[GGA-PBE] (001) Ru2SrAs2 surface in I4/mmm: surface energy per unit area = 0.64 J m-2
[GGA-PBE] Sr2Ir in Fm-3m, (111) surface: surface energy per unit area = 0.48 J m-2
[r²SCAN+rVV10] (11-20) Ni2ThH2 surface in P6/mmm, without spin polarization: surface energy per unit area = 1.71 J m-2
[r2SCAN meta-GGA] (001) AlYSi surface in Cmcm: surface energy per unit area = 1.26 J m-2
[r²SCAN+rVV10] (211) Pt3CaO4 surface in Pm-3n: surface energy per unit area = 1.58 J m-2
[GGA-PBE] Cs7Li2Si2O8 in P-1, (210) surface: surface energy per unit area = 0.09 J m-2
[r²SCAN+rVV10] (101) γ-zirconium monohydride surface: surface energy per unit area = 1.83 J m-2
[r²SCAN+rVV10] (110) PtLi2Sb surface in F-43m: surface energy per unit area = 0.92 J m-2
[GGA-PBE] (101) Sn3AuSr surface in I4mm: surface energy per unit area = 0.45 J m-2
[GGA-PBE] (110) Heusler VRu2Si surface: surface energy per unit area = 2.01 J m-2
[r2SCAN meta-GGA] ScBe5 in P6/mmm, (11-21) surface: surface energy per unit area = 2.38 J m-2
[r2SCAN meta-GGA] (0001) TiZr2HgS6 surface in P3m1: surface energy per unit area = 0.04 J m-2
[GGA-PBE] (101) AuCa surface in P2_1/m: surface energy per unit area = 0.64 J m-2
[GGA-PBE] NaCuSe in P4/nmm, (111) surface: surface energy per unit area = 0.29 J m-2
[r²SCAN+rVV10] (001) RhSbF8 surface in C2/m, another termination (remark: may be polar): surface energy per unit area = 0.65 J m-2
[r²SCAN+rVV10] (11-20) In3Pt2 surface in P-3m1: surface energy per unit area = 1.19 J m-2
[r²SCAN+rVV10] (001) PdScAs surface in P4/nmm: surface energy per unit area = 1.06 J m-2
[r²SCAN+rVV10] CoO2H in R-3m, (0001) surface, another cut, no spin (remark: may be polar): surface energy per unit area = 2.21 J m-2
[r²SCAN+rVV10] (102) BaCsAs surface in P4/nmm: surface energy per unit area = 0.37 J m-2
[r2SCAN meta-GGA] (100) BeIr surface in Pm-3m: surface energy per unit area = 2.63 J m-2
[r²SCAN+rVV10] (100) InAuSr surface in Pnma: surface energy per unit area = 0.98 J m-2
[r2SCAN meta-GGA] (112) RuCaSi3 surface in I4mm: surface energy per unit area = 1.24 J m-2
[GGA-PBE] (001) Hf2ScLiGe2 surface in P-4m2: surface energy per unit area = 1.35 J m-2
[r2SCAN meta-GGA] BaThB2C2 in C2/m, (11-2) surface: surface energy per unit area = 0.71 J m-2